Computed values

With LDA on r2SCAN+rVV10 geometries, we obtain for an MFM capacitor at 0 V (ferroelectric: Pca21 Hf$_{0.5}$Zr$_{0.5}$O$_2$ (111), both electrodes: Rh (111)) (6 cation planes thick, ordered alloy, fcc Rh strained to fit the film, abrupt single-domain model, polarization counted from cubic fluorite, with 1 O added for each outermost cation at its top interface) (remark: not checked against measurements) a difference between the polarities in the two interfaces' mean electron barrier (polarized up minus down) of 0.08 eV and an energy difference between the polarities (polarized up minus down) of -0.47 J/m². Calculations on the Mo(110)/wz-Al$_{0.67}$Sc$_{0.33}$N(0001)/Mo(110) heterostructure under short-circuit conditions (8 cation planes thick, ordered alloy with zigzag chains of the rarer cation, bcc Mo strained to fit the film, single domain, with In in place of all the outermost cations at its top interface) with RPBE on r2SCAN+rVV10 geometries (remark: not checked against measurements; an interface reacted) yield a difference between the polarities in the two interfaces' mean electron barrier (polarized up minus down) of -0.40 eV and an energy difference between the polarities (polarized up minus down) of -0.41 J/m². Calculations on the short-circuited TiN(111)/Pca2_1-Hf$_{0.5}$Zr$_{0.5}$O$_2$(001)/TiN(111) heterostructure with each electrode terminated by its Ti plane (8 cation planes thick, ordered alloy, rock-salt TiN strained to fit the film, abrupt single-domain model, polarization counted from cubic fluorite, with 1/2 H added for each outermost cation at its top interface) with LDA on r2SCAN+rVV10 geometries (remark: not checked against measurements) yield a difference between the polarities in the two interfaces' mean electron barrier (polarized up minus down) of 0.44 eV and an energy difference between the polarities (polarized up minus down) of 0.21 J/m².